compound & space group & system & functional & remark & highest Γ-point phonon frequency [1/cm] \\
\hline
RbCrF$_{6}$ & R$\bar{3}$, no. 148 & -3.6% biaxial strain parallel to (0001), zero out-of-plane strain & PBEsol & without LO-TO splitting & 654 \\
cadmium metasilicate & R$\bar{3}$, no. 148 & - & SevenNet-0 (machine-learned potential) & without LO-TO splitting & 756 \\
CaBiO$_{2}$I & I4mm, no. 107 & - & SOGGA11 & without LO-TO splitting & 430 \\
SrNiLiGa & R3m, no. 160 & - & HSE06 & without LO-TO splitting & 404 \\